r2SCAN+rVV10 predicts that a surface Al atom (bonded to 3 O, and to Cl of the adsorbate; 0.4 Å above the adsorbate-free surface's top heavy atom) beside the adsorbed product of the step BCl3 → BCl2* + Cl* on pristine (0001) facet of α-phase Al2O3 (coverage 0.73 per nm²) (remark: the product may have lower forms) has a smallest bond length d(Al–O) of 1.67 Å, a largest bond length d(Al–O) of 1.84 Å and an Al–Cl(ads) bond length of 2.40 Å.